## NH3 adsorbed on Rh(111) precovered with 4.0 Cl per nm², 1.01 nm² cell
RPBE//rev-vdW-DF2 results
remark: the same calculation in rev-vdW-DF2 missed its lab check on clean surfaces
adsorption energy (negative values indicate binding): -0.50 eV
shift in adsorption energy vs. the clean surface (positive if weaker): 0.09 eV

## atomic N adsorbed on Mo(110), with half a layer of O in threefold hollows (2×1), coverage 0.89 per nm²
RPBE results
remark: not checked against measurements
E_ads (negative for stable adsorption): -5.75 eV
binding energy relative to ½ N2 (negative = more stable than ½ N2): -0.69 eV